Calculated properties

an extra Ir atom in amorphous Hf41Si11N48, relaxed from the largest voids, mean over sites by RPBE on r2SCAN geometries (remark: the same calculation in r2SCAN missed its lab check; a learned potential made the glass; single hops understate the barrier to diffusion) => minimum single-hop barrier 1.79 eV, solution energy at the saddle point of the lowest-barrier hop, relative to bulk Ir 1.31 eV